DFT results

Task: estimate the harmonic transition-state theory on optB88-vdW//rev-vdW-DF2 result for the reaction Al(N(CH3)2)2* + NiCl2* → Al(N(CH3)2)2Cl* + NiCl* on Al-terminated Ni2Al3(10-11) (remark: the same calculation in rev-vdW-DF2 missed its lab check on barriers).
Answer: log10 of the site-normalized forward rate constant in s⁻¹ at unit coverages, 200 °C 6.7, log10 of the site-normalized forward rate constant in s⁻¹ at unit coverages, 300 °C 7.7, log10 of the site-normalized forward rate constant in s⁻¹ at unit coverages, 400 °C 8.4 and log10(k$_{rev}$/s⁻¹) at 300 °C, per site at unit coverages 2.3

Task: estimate the HSE06 result for oxygen vacancy (V_O) in amorphous indium tungsten oxide with In:W = 5:1 (remark: a learned potential made the glass; probably too shallow; leaves out levels buried in the valence band).
Answer: inter-site standard deviation of the occupied defect-state Kohn-Sham eigenvalue, charge 0 0.38 eV

Q: What does rev-vdW-DF2 give for an ordered monolayer of the sulfonic acid C4H10O3S (R-SO3H → RSO3* + H*, R = butyl, H* on a surface anion) on bare MgO(100) (3.79 molecules per nm², 1 per cell) (remark: this kind of calculation missed its lab check; such tilts were far too large)?
A: The polar angle of the tail axis measured from the substrate normal is 46 °.

Q: What does harmonic transition-state theory on RPBE//rev-vdW-DF2 give for the reaction Ir(hfac)(CO)2* → Ir(CO)2* + hfac* on Ir(211) precovered with 2.2 B per nm² (1.82 nm² cell, hfac: hexafluoroacetylacetonate) (remark: DFT didn't follow the whole path; may be too fast, as any rise to the separated fragments isn't counted)?
A: The log10 k$_{fwd}$ (s⁻¹) at 200 °C is 0.1, the log10 k$_{fwd}$ (s⁻¹) at 300 °C is 2.4, the log10 k$_{fwd}$ (s⁻¹) at 400 °C is 4.0 and the log10 of the reaction probability per gas-surface collision at 300 °C is -2.5.

Task: estimate the HSE06 on r2SCAN geometries result for a Ga atom (bonded to 3 O and 1 H; to 4 O without the defect; 1.75 Å from the defect) at an O vacancy holding two H (charge 0; as two H on metals; the missing O was bonded to 3 Ga; nearest metals Ga at 1.8 Å, Ga at 1.9 Å, Ga at 2.0 Å, Ga at 2.8 Å and Ga at 3.2 Å) in amorphous-phase Ga$_2$O$_3$ (remark: such values missed their lab check; a learned potential made the glass).
Answer: NQCC C_Q for Ga-71 27.7 MHz

Q: What does LAK on r2SCAN geometries give for a Zn atom (bonded to 4 O and 1 H; to 4 O without the defect; 1.68 Å from the defect) at an O vacancy holding two H (charge 0; as two H on metals; the missing O was bonded to 4 Zn; nearest metals Zn at 1.9 Å, Zn at 1.9 Å, Zn at 2.3 Å, Zn at 2.4 Å and Zn at 3.1 Å) in amorphous In-Zn oxide (In:Zn = 1:5) (remark: such values missed their lab check; a learned potential made the glass)?
A: The ⁶⁷Zn quadrupolar coupling constant C_Q is 30.1 MHz.

Task: estimate the r2SCAN result for the 16 O atoms (those within 4 Å of the defect) at an O vacancy with one H 2.7 Å away (charge -1; as H on metal; the missing O was bonded to 1 In, 1 Ga and 1 Zn; the metals nearest to the vacant site are Ga at 1.6 Å, Zn at 1.7 Å, In at 2.3 Å, Zn at 3.2 Å and Zn at 3.7 Å) in amorphous oxide with a metal composition of In:Ga:Zn = 5:1:6 (remark: not checked against measurements; a learned potential made the glass; it may ionize in a larger cell; metals trap two of the electrons, and in HSE06 such forms are almost never as stable as charge +1; without the cell's charged background, about 0.2 eV higher per unit of positive charge).
Answer: average initial-state O 1s core-level binding energy shift relative to the same atoms in the defect-free structure -0.18 eV

Task: estimate the r2SCAN ΔSCF on r2SCAN+rVV10 geometries result for a C atom (bonded to 3 H and C; one of 2 alike) of intact adsorbed iPrOH on wurtzite ZnO(10$\bar{1}$0) face after fluorination to 11.9 F atoms per nm² (coverage = 0.75/nm2) (remark: not checked against measurements; the surface is metastable, as it has a lower form; a bond of the surface opens).
Answer: carbon 1s binding-energy shift relative to gas-phase (CH3)2CHOH C bonded to 3 H and C, averaged over 2 such atoms 0.43 eV, initial-state part of the C 1s shift (relative to C bonded to 3 H and C in gaseous iPrOH, a mean over 2 such atoms) 1.45 eV and final-state (screening) part of the C 1s shift (relative to C bonded to 3 H and C in gaseous iPrOH, a mean over 2 such atoms) -1.02 eV

Task: estimate the RPBE ΔSCF on r2SCAN+rVV10 geometries result for a C atom (bonded to H, O and 2 C; C-O 1.43 Å, C-C 1.51 to 1.52 Å; one of 3 alike) of intact adsorbed Hf(OiPr)4 on bare Ru(0001) slab (coverage = 0.63/nm2) (remark: not checked against measurements).
Answer: core-level C 1s binding-energy shift (relative to C bonded to H, O and 2 C in gaseous Hf(OiPr)4, after adding the adsorbate-free surface's work function) -0.58 eV

Q: What does HSE06 give for titanium incorporated on the silicon sublattice paired with silicon on the nitrogen site (TiSi–SiN) in beta-Si$_3$N$_4$ (charge +2, spin 3/2, on the N site with 3 Si at a mean 1.74 Å, about Cs symmetry, nucleus: N with 3 Si at 1.72 to 1.76 Å, 3.34 Å from the atom with the most spin, mean of 2 alike) (remark: the ground state is unsure)?
A: The p-orbital spin population in the atom's PAW sphere is 0.020 electrons.

Task: estimate the rev-vdW-DF2//r2SCAN+rVV10 result for the reaction O-H* + Hf(NMe2)4 → O-Hf(NMe2)3* + HNMe2 (first ligand exchange) on hydroxylated rutile SnO$_2$(110) with 4.7 on-top OH and 4.7 bridging OH per square nanometre (1.29 nm² supercell) (remark: not checked against measurements; a structure isn't fully relaxed; charge probably enters the slab's conduction band, so it's sensitive to the k-mesh and method; sensitive to the slab's thickness).
Answer: reaction energy ΔE, separated reactants → separated products, at the most favorable site found -1.79 eV

Task: estimate the r2SCAN+rVV10//rev-vdW-DF2 result for the Rh(CH$_3$)(CO)$_2$ + H → Rh(CO)$_2$ + CH$_4$ reaction with all species adsorbed on Rh(100) (remark: this method puts whole depositions too far uphill).
Answer: reaction energy for separately adsorbed reactants and products 0.07 eV

Q: What does LDA give for Hf$_{0.5}$Zr$_{0.5}$O$_2$, tetragonal, S.G. P42/nmc, cation sites 6.25% Y and 6.25% P (fully relaxed, single Hf$_{14}$Zr$_{14}$Y$_2$P$_2$O$_{64}$ SQS) (remark: not checked against measurements; the tetragonal cell is distorted, and is tetragonal only on average)?
A: The minimum pseudocubic lattice parameter is 5.028 Å, the intermediate pseudocubic lattice parameter is 5.060 Å and the largest of the three pseudocubic cell lengths is 5.124 Å.

Q: What does LAK ΔSCF on r2SCAN geometries give for an N atom (bonded to 2 Ti at 2.10 to 2.16 Å and 3 Zr at 2.16 to 2.26 Å; 2.4 Å from the defect's centre; 1.3 Å outside the electrode's outer plane that the polarization points towards) at a Ti vacancy (in the electrode's outer plane that the polarization points towards) in a stack of o-phase Hf$_{0.5}$Zr$_{0.5}$O$_2$ MIM stack with TiN(111) as both electrodes (remark: atoms' shifts narrowly missed their lab check; one small model of the interface; atoms move off their sites; the stack's own moments are left out)?
A: The N 1s XPS peak position in binding energy (E$_F$ = 0, calibrated to one measured peak) is 396.84 eV and the N 1s CLS vs. the average BE in the defect-free electrode interior is -0.15 eV.

Q: What does r2SCAN+rVV10 give for the reaction Ti* + 4 F* + 2 H2(g) → Ti vacancy + TiH2F2(g) + 2 HF(g) at a top Ti atom (originally bonded to 4 O and 2 F) on fluorinated anatase TiO$_2$(101) carrying 10.3 F/nm² (1.16 nm² supercell) (remark: this method missed its lab check on which materials etch)?
A: The net reaction energy per atom removed is 7.94 eV.

Task: estimate the HSE06 on r2SCAN geometries result for a Ga atom (bonded to 4 O; 3.09 Å from the defect) at an O vacancy holding two H (charge 0; as two H on metals; the missing O was bonded to 3 In and 1 Ga; nearest metals Ga at 1.9 Å, In at 2.3 Å, In at 2.4 Å, In at 2.8 Å and Zn at 3.3 Å) in InGaZnO$_4$ in a low-density amorphous state at 5.53 g/cm³ (remark: such values missed their lab check; a learned potential made the glass; includes a lasting rearrangement of the glass).
Answer: NQCC C_Q for Ga-71 25.7 MHz

Q: What does harmonic transition-state theory on optB88-vdW//rev-vdW-DF2 give for the surface reaction NH$_3$_ads → NH$_2$_ads + H_ads on Mo(321) with 6.3 × 10¹⁴ cm⁻² of preadsorbed I (supercell area of 1.11 nm²) (remark: the same calculation in rev-vdW-DF2 missed its lab check on clean surfaces' barriers; the barrier may be too high, as the path starts above the reactants' lowest state; the layer rearranges into a higher form than its reference, and a lower one may exist)?
A: The log10 k$_{fwd}$ (s⁻¹) at 200 °C is 0.9, the log10 k$_{fwd}$ (s⁻¹) at 300 °C is 2.8, the log10 k$_{fwd}$ (s⁻¹) at 400 °C is 4.2 and the log10(k$_{rev}$/s⁻¹) at 300 °C, per site at unit coverages is -2.7.

Q: What does r2SCAN give for manganese incorporated on the gallium sublattice paired with boron incorporated on the gallium sublattice (MnGa–BGa) in GaN (charge +1, C1 symmetry, atom: the defect's B, with 4 N as neighbours)?
A: The highest local vibrational mode (LVM) frequency with only this atom allowed to move is 640 cm⁻¹, the Einstein-oscillator wavenumber ν̃_E for one atom vibrating along its second-stiffest axis in an otherwise rigid lattice is 624 cm⁻¹ and the Einstein wavenumber along the softest principal axis (all other atoms fixed) is 610 cm⁻¹.

Q: What does r2SCAN on HSE06 geometries give for oxygen at a substitutional site paired with magnesium at a substitutional site (OC–MgC) in diamond (C) (charge +1, spin 3/2, about Cs symmetry, nucleus: C with 3 C at 1.50 to 1.51 Å and 1 Mg at 2.04 Å, 4.27 Å from the atom with the most spin) (remark: the ground state is unsure)?
A: The N↑ − N↓ in the atom's Voronoi cell is 0.352 electrons.

Task: estimate the vdW-DF2 result for In(CH3)3/RuO$_2$(110) (clean surface) (coverage 0.85 per nm², reacted: split into InC2H6 (on O) and CH3 (on O), 1 In-C bond opened) (remark: the same calculation in r2SCAN+rVV10 missed its lab check; other products may be lower).
Answer: adsorption energy of the reacted state relative to the gas-phase molecule (negative if exothermic) -2.82 eV

Q: What does r2SCAN ΔSCF on r2SCAN+rVV10 geometries give for an O atom (bonded to H and C, and to Hf of the surface; donating an H bond to O) of intact adsorbed EtOH on fluorinated monoclinic HfO$_2$(001) with 7.6 × 10¹⁴ bridging F atoms/cm² (coverage = 0.95/nm2) (remark: its lab check passed, but had no case like this; one of several forms of this termination; the surface is metastable, as it has a lower form)?
A: The O 1s core ionization energy (relative to the vacuum level of the surface with no adsorbate, calibrated using one experimental peak) is 539.13 eV, the O 1s BE shift from the substrate signal is 2.69 eV, the O 1s initial-state shift vs. the substrate line is 1.24 eV and the O 1s final-state shift vs. the substrate line is 1.45 eV.

Q: What does HSE06 on r2SCAN geometries give for an H atom (neighbours Zn at 1.65 Å (which has 4 O), Zn at 1.69 Å (3 O); nearest O at 2.41 and 2.65 Å) at interstitial H (charge -1; as H on metal; nearest metals Zn at 1.7 Å, Zn at 1.7 Å, Ga at 2.6 Å, Ga at 3.1 Å and In at 3.3 Å) in amorphous oxide with a metal composition of In:Ga:Zn = 1:4:1 (remark: such values missed their lab check, which had only other elements; a learned potential made the glass; usually not the lowest form at this charge; the sign means little, as η is near 1)?
A: The nuclear quadrupole coupling constant C_Q of ²H is -0.045 MHz and the quadrupolar asymmetry is 0.94.

Q: What does RPBE on r2SCAN geometries give for antimony incorporated on the nitrogen sublattice (SbN) in HfN (Fm$\bar{3}$m, #225) (remark: not checked against measurements)?
A: The solution energy of Sb relative to bulk Sb and N$_2$ is 9.25 eV.

Q: What does r2SCAN+rVV10 give for the polar Pca2₁ phase of Hf$_{0.5}$Zr$_{0.5}$O$_2$ with 6.25 cat.% Ca and compensating vacancies on 3.12% of O sites (film orientation (111), biaxial strain 0%, one Hf$_{15}$Zr$_{15}$Ca$_2$O$_{62}$ SQS, switching path: uniform, via Pbcm, oxygen through the cation planes)?
A: The mean anion–cation relative displacement is 0.703 Å and the path-averaged effective charge of an anion is -1.99 e.